Task: estimate the r2SCAN+rVV10 result for CsAgPaSe4 in #11.
Answer: N(EF) 0.12 per eV per atom